Computed values

CsCl-type RuAl(110) / N-terminated rock-salt TiN(111) (11 atomic planes) / CsCl-type RuAl(110) junction, films in order from the bottom, supercell of 6/10/6 surface cells, strained ≤ 1.6% to match, close-packed rows of each film at 19° then 19° to those of the film below by PBEsol + Landauer transport (remark: the same calculation in r2SCAN missed its lab check on sharp joins of pure metals; an idealized interface) => resistance-area product 2.31 fΩ m², R̄ 76.0 %, ballistic Landauer conductance per unit area 0.3282 ×10¹⁵ S/m²
Σ17 (334)[1-10] symmetric tilt grain boundary in CsCl-type RhAl by LAK + Landauer transport (remark: the same calculation in r2SCAN missed its lab check on pure metals' clean boundaries; a lower structure may exist) => resistance-area product 3.43 fΩ m², R̄ 58.2 %, ballistic Landauer conductance per unit area 0.1697 ×10¹⁵ S/m²
the CsCl-type RuAl(110) / C11b MoSi2(110) junction, listed from the bottom up, matched at 11:8 surface cells, strained by up to 2.1%, each crystal's close-packed rows turned from the last one's by 13° by PBEsol + Landauer transport (remark: the same calculation in r2SCAN missed its lab check on sharp joins of pure metals; an idealized interface; sensitive to the cell, as the crystal has few channels) => resistance-area product 9.96 fΩ m², mean probability of reflection for electrons arriving from the underlying RuAl 95.0 %, mean reflection probability, electrons incident from upper MoSi2 41.1 %, ballistic Landauer conductance per unit area 0.06826 ×10¹⁵ S/m²
the Σ9 (111)/(-1-15)[1-10] asymmetric tilt grain boundary in fcc Al by r2SCAN + Landauer transport (remark: this method missed its lab check) => resistance-area product 0.312 fΩ m², mean electron reflectance with the (111) grain as the incident side 29.2 %, mean electron reflectance with the (-1-15) grain as the incident side 32.4 %, ballistic Landauer conductance per unit area 0.9852 ×10¹⁵ S/m²
bcc W(110)/N/bcc W(110) junction with 12.3 N atoms per nm², stack order bottom → top, close-packed rows ∥ by PBEsol + Landauer transport (remark: the same calculation in r2SCAN missed its lab check on sharp joins of pure metals; an idealized interface) => resistance-area product 1.34 fΩ m², R̄ 54.4 %, ballistic Landauer conductance per unit area 0.4059 ×10¹⁵ S/m²
the fcc Ir(111) / 3.5 Si atoms per nm² / fcc Ir(111) junction, listed from the bottom up, close-packed rows parallel, the two leads aligned by PBEsol with spin–orbit coupling + Landauer transport (remark: the same calculation in r2SCAN missed its lab check on sharp joins of pure metals; an idealized interface) => resistance-area product 0.337 fΩ m², R̄ 37.9 %, ballistic Landauer conductance per unit area 1.125 ×10¹⁵ S/m²
the fcc Cu(111) / 7.5 N atoms per nm² / fcc Cu(111) junction, listed from the bottom up, close-packed rows parallel, the two leads twinned by PBEsol + Landauer transport (remark: the same calculation in r2SCAN missed its lab check on sharp joins of pure metals; an idealized interface; a lower structure may exist) => resistance-area product 1.42 fΩ m², R̄ 61.2 %, ballistic Landauer conductance per unit area 0.4324 ×10¹⁵ S/m²
Σ15 (5-12)[11-2] symmetric tilt grain boundary in L12 Al3Sc by LAK + Landauer transport (remark: the same calculation in r2SCAN missed its lab check on pure metals' clean boundaries) => resistance-area product 1.51 fΩ m², R̄ 46.4 %, ballistic Landauer conductance per unit area 0.3076 ×10¹⁵ S/m²
the (107)[010] symmetric tilt grain boundary in C11b MoSi2 by r2SCAN + Landauer transport (remark: this method missed its lab check on pure metals' clean boundaries; sensitive to the cell, as the crystal has few channels; may not be converged) => resistance-area product 10.1 fΩ m², R̄ 57.3 %, ballistic Landauer conductance per unit area 0.05669 ×10¹⁵ S/m²
asymmetric 22.6° grain boundary (13 -11 3)/(7 13 -9) (Σ13) in CsCl-type RuAl by r2SCAN + Landauer transport (remark: this method missed its lab check on pure metals' clean boundaries) => resistance-area product 1.24 fΩ m², mean electron reflectance with the (13 -11 3) grain as the incident side 62.9 %, mean electron reflectance with the (7 13 -9) grain as the incident side 63.1 %, ballistic Landauer conductance per unit area 0.5070 ×10¹⁵ S/m²
θ-CuAl2(110)/O (3.3 nm⁻²)/θ-CuAl2(110) junction with Al termination below and Al2 termination above, stack order bottom → top, close-packed rows ∥ by LAK + Landauer transport (remark: the same calculation in r2SCAN missed its lab check on sharp joins of pure metals; an idealized interface) => resistance-area product 0.505 fΩ m², R̄ 30.8 %, ballistic Landauer conductance per unit area 0.6094 ×10¹⁵ S/m²
(114)[1-10] symmetric tilt grain boundary in C11b WSi2 by PBEsol + Landauer transport (remark: the same calculation in r2SCAN missed its lab check on pure metals' clean boundaries; sensitive to the cell, as the crystal has few channels) => resistance-area product 6.12 fΩ m², R̄ 50.6 %, ballistic Landauer conductance per unit area 0.08259 ×10¹⁵ S/m²
Σ65 (810)[001] symmetric tilt grain boundary in fcc Rh by LAK + Landauer transport (remark: the same calculation in r2SCAN missed its lab check) => resistance-area product 0.224 fΩ m², R̄ 35.0 %, ballistic Landauer conductance per unit area 1.559 ×10¹⁵ S/m²
interface between N-terminated rocksalt TaN(111) and fcc Cu(111), lower crystal first, 9:13 ratio of surface cells, max. strain 1.2%, 14° between close-packed directions of adjacent crystals by r2SCAN + Landauer transport (remark: this method missed its lab check on sharp joins of pure metals; an idealized interface) => resistance-area product 2.51 fΩ m², mean probability of reflection for electrons arriving from the underlying TaN 81.8 %, mean electron reflectance for downward incidence from the upper Cu 72.3 %, ballistic Landauer conductance per unit area 0.3075 ×10¹⁵ S/m²
Mo-terminated A15 Mo3Si(001) / 7 atomic planes of N-terminated rock-salt TiN(111) / Mo-terminated A15 Mo3Si(001) junction, lowest layer listed first, matched at 3:10:3 surface cells, strain within 3.9%, close-packed rows parallel by r2SCAN + Landauer transport (remark: this method missed its lab check on sharp joins of pure metals; an idealized interface; may not be converged; a lower structure may exist) => resistance-area product 3.71 fΩ m², R̄ 75.1 %, ballistic Landauer conductance per unit area 0.2024 ×10¹⁵ S/m²
asymmetric 27.8° grain boundary (2 -8 7)/(-10 4 1) (Σ13) in fluorite AuAl2 by r2SCAN + Landauer transport (remark: this method missed its lab check on pure metals' clean boundaries; may depend on the cell's size) => resistance-area product 1.02 fΩ m², mean electron reflectance with the (2 -8 7) grain as the incident side 42.3 %, mean electron reflectance with the (-10 4 1) grain as the incident side 43.6 %, ballistic Landauer conductance per unit area 0.4189 ×10¹⁵ S/m²
(30-34) boundary between twin-related grains of WC-type MoP by r2SCAN + Landauer transport (remark: this method missed its lab check on pure metals' clean boundaries) => resistance-area product 2.30 fΩ m², R̄ 61.9 %, ballistic Landauer conductance per unit area 0.2684 ×10¹⁵ S/m²
hcp Ru(0001)/7 H atoms per nm²/hcp Ru(0001) junction, stack order bottom → top, close-packed rows ∥ by PBEsol + Landauer transport (remark: the same calculation in r2SCAN missed its lab check on sharp joins of pure metals; an idealized interface) => resistance-area product 0.0732 fΩ m², R̄ 10.9 %, ballistic Landauer conductance per unit area 1.489 ×10¹⁵ S/m²
W2N (fcc metal with ordered N in half of its octahedral holes)(001) / fcc Ir(111) junction, lower crystal first, 5:15 ratio of surface cells, max. strain 2.1%, 4° between close-packed directions of adjacent crystals by PBEsol with spin–orbit coupling + Landauer transport (remark: the same calculation in r2SCAN missed its lab check on sharp joins of pure metals; an idealized interface; may not be converged; a lower structure may exist) => resistance-area product 2.39 fΩ m², mean probability of reflection for electrons arriving from the underlying W2N 56.3 %, mean electron reflectance for downward incidence from the upper Ir 84.1 %, ballistic Landauer conductance per unit area 0.2940 ×10¹⁵ S/m²
bcc molybdenum (552)/(112) grain boundary (Σ3, asymmetric tilt about [1-10]) by PBEsol + Landauer transport (remark: the same calculation in r2SCAN missed its lab check) => resistance-area product 0.842 fΩ m², mean electron reflectance with the (552) grain as the incident side 50.8 %, mean electron reflectance with the (112) grain as the incident side 51.1 %, ballistic Landauer conductance per unit area 0.6055 ×10¹⁵ S/m²
Σ51 (551)[1-10] symmetric tilt grain boundary in fluorite NiSi2 by r2SCAN + Landauer transport (remark: this method missed its lab check on pure metals' clean boundaries; may not be converged) => resistance-area product 1.89 fΩ m², R̄ 50.9 %, ballistic Landauer conductance per unit area 0.2688 ×10¹⁵ S/m²
45.0°/[110] asymmetric tilt boundary joining the (-2 2 7) plane of one grain to the (-5 5 3) plane of the other in CsCl-type NiAl by LAK + Landauer transport (remark: the same calculation in r2SCAN missed its lab check on pure metals' clean boundaries) => resistance-area product 0.916 fΩ m², mean electron reflectance with the (-2 2 7) grain as the incident side 47.1 %, mean electron reflectance with the (-5 5 3) grain as the incident side 50.2 %, ballistic Landauer conductance per unit area 0.5312 ×10¹⁵ S/m²
Σ5(210) symmetric tilt grain boundary with tilt axis [001] in fcc silver by PBEsol + Landauer transport (remark: the same calculation in r2SCAN missed its lab check) => resistance-area product 0.208 fΩ m², R̄ 15.6 %, ballistic Landauer conductance per unit area 0.7501 ×10¹⁵ S/m²
C11b MoSi2(110) / C54 TiSi2(001) junction, listed from the bottom up, strained by up to 2.8%, close-packed rows parallel, with a the shortest axis and c the longest by LAK + Landauer transport (remark: the same calculation in r2SCAN missed its lab check on sharp joins of pure metals; an idealized interface; sensitive to the cell, as the crystal has few channels) => resistance-area product 12.5 fΩ m², mean probability of reflection for electrons arriving from the underlying MoSi2 47.7 %, mean reflection probability, electrons incident from upper TiSi2 90.1 %, ballistic Landauer conductance per unit area 0.05495 ×10¹⁵ S/m²